First-principles data

r2SCAN+rVV10 run on HBr on monoclinic ZrO2(001) after fluorination to 7.5 bridging F per square nanometre, non-dissociative adsorption, θ = 0.93 nm⁻² (remark: at best metastable, as a reacted form is lower in r2SCAN+rVV10) finished: shortest adsorbate–surface Br–Zr distance = 3.09 angstrom, maximum adsorption-induced Br–H bond length change = 0.011 angstrom